First-principles data

hydrogenated amorphous SiC with 42 atomic percent hydrogen (simulated as Si<sub>40</sub>C<sub>44</sub>H<sub>60</sub>), reaction Si-CH3 + CH3OH → Si-OCH3 + CH4 of one molecule with one Si-CH3 bond, at a representative 1.88 Å Si–C bond, with the attacked Si coordinated by 4 C, and the leaving C by 3 H and 1 Si at 106°, 108° and 120° to that bond / r²SCAN on r²SCAN+rVV10 geometries (remark: not checked against measurements; the glass is a bond-switching model) / energy of the molecule beside the bond before it reacts (relative to the free gas and the empty glass) 0.77 eV
HZO (Pc), Au<sub>Hf</sub>, spin-polarized, total moment 0 μB at charge state -3 and 1 μB at charge state -4 / HSE06 (remark: it has rearranged away from the named sites; one charge is never the lowest (negative U); from an extrapolated curve; such values missed their lab check) / relaxation energy (charge -4, from the geometry of charge -3) 1.54 eV / Huang Rhys factor (charge -4, from the geometry of charge -3) 72